First-principles data

At the r²SCAN level, an In atom (neighbours O at 2.13, 2.15, 2.16, 2.16 and 2.22 Å; H at 2.01 Å; nearest metal In at 3.19 Å; 2.01 Å from the defect) at an O vacancy holding one H (charge -1; as H on metal; the missing O was bonded to 3 In; nearest metals In at 2.0 Å, In at 2.1 Å, In at 2.3 Å, In at 3.1 Å and In at 3.3 Å) in amorphous oxide with a metal composition of In:Ga:Zn = 4:1:1 (remark: such values missed their lab check, which had only other elements; a learned potential made the glass; metals trap two of the electrons, and in HSE06 such forms are almost never as stable as charge +1; includes a lasting rearrangement of the glass) shows a ¹¹⁵In nuclear quadrupole coupling constant (C_Q) of -89 MHz and an asymmetry ηQ of the quadrupole coupling tensor of 0.64. At the r²SCAN+rVV10 level, initially adsorbate-free monoclinic ZrO2(001) (restructured, HCl uptake of 5.6 molecules nm⁻²) (1.07 nm² surface cell) (remark: a rebuilt layer, which a real surface needn't reach) shows a HOMO level of the slab's upper half relative to vacuum of -7.50 eV and a LUMO level of the upper half of the slab relative to vacuum of -3.65 eV. At the GGA-PBEsol level, a single nickel adatom at an A-type step, with its square microfacet, on Pd(111) (remark: the same calculation in r2SCAN+rVV10 missed its lab check on metal adatoms) shows an adatom adsorption energy at the lower step edge, referenced to the isolated atom (negative if bound) of -4.888 eV. According to HSE, Ca on Ga's site next to Mn on Ga's site in wurtzite GaN (P63mc) (charge +1, spin 1, about Cs symmetry, nucleus: Mn with 4 N at 1.73 to 1.83 Å, part of the defect and with the most spin) (remark: transition-metal guests' couplings missed their lab check; the orbital term is left out, and may be large) has a ⁵⁵Mn A-tensor principal component (smallest in magnitude) of -41.2 MHz, a manganese-55 hyperfine tensor eigenvalue with the second-largest absolute value of -71.4 MHz, a ⁵⁵Mn hyperfine matrix eigenvalue with the largest absolute value of -101 MHz and a core-polarization contribution to the ⁵⁵Mn isotropic hyperfine constant of -264 MHz. At the r²SCAN + T-matrix and Boltzmann transport level, Ir on Ge's site in diamond-cubic Ge (Fd-3m) (neutral, 1 unpaired electron, 1e20 defects/cm³) (remark: this method missed its lab check; leaves out scattering by the defect's spin or reorientation) shows a 300 K lattice thermal conductivity with phonon MFPs boundary-limited to 20 nm of 6.30 W/(m·K), a 300 K lattice thermal conductivity with phonon MFPs boundary-limited to 100 nm of 11.2 W/(m·K) and a 300 K lattice thermal conductivity with phonon MFPs boundary-limited to 1000 nm of 17.1 W/(m·K). According to r²SCAN, rhenium diffusing by the vacancy mechanism in ruthenium monosilicide (RuSi) (Pm-3m) (Ru-site substitutional–vacancy pair, vacancy also on the Ru site) (remark: not checked against measurements; activation energies built on it missed their lab check) has a migration energy for three-dimensional diffusion of 4.57 eV and a highest transition-state energy among the impurity hops, referenced to the ground-state impurity–vacancy complex of 4.57 eV. According to PBEsol ΔSCF on r²SCAN+rVV10 geometries, a C atom (bonded to 3 F and C; one of 2 alike) of intact adsorbed hexafluoroacetylacetone (enol) on clean In0.5Ga0.5As(110) surface (surface concentration Γ = 0.69 nm⁻²) (remark: not checked against measurements; the alloy is an ordered stand-in; less sure, as electrons probably drifted into a level that the hole pulls down) has a core-level C 1s binding-energy shift relative to C bonded to 3 F and C in gaseous Hhfac, a mean over 2 such atoms of -2.30 eV. At the r²SCAN on HSE06 geometries level, the complex formed by fluorine substituting for oxygen and nitrogen substituting for oxygen in magnesia (MgO) (charge +1, spin 1/2, about C2 symmetry, nucleus: N with 6 Mg at 2.10 to 2.17 Å, part of the defect and with the most spin) shows a ¹⁴N NQCC of 6.68 MHz and a net spin within the atom's Voronoi cell of 0.763 electrons.